First-principles data

RuAl (space group Pm-3m), in hydrostatic tension
functional: r2SCAN
remark: run without spin, though a magnetic state lies lower at the highest stress
length of the most stretched Ru–Al bond at 0% mean linear strain: 2.582 Å
length of the most stretched Ru–Al bond at 0.8% mean linear strain: 2.602 Å
length of the most stretched Ru–Al bond at 2% mean linear strain: 2.633 Å
length of the most stretched Ru–Al bond at 4% mean linear strain: 2.685 Å
length of the most stretched Ru–Al bond at 6% mean linear strain: 2.736 Å
length of the most stretched Ru–Al bond at 8% mean linear strain: 2.788 Å